Calculated properties

LDA predicts that orthorhombic Ga$_2$Sb$_4$N$_3$As$_3$ (Pmm2) has a density of states within about 0.4 eV of the Fermi level of 0.242 states/eV per atom.
PBEsol gives monoclinic CuInTe$_2$ (Cm) a density of states within about 0.4 eV of the Fermi level of 0.151 states/eV per atom and a highest zone-centre vibration of the computed cell of 188.7 cm⁻¹.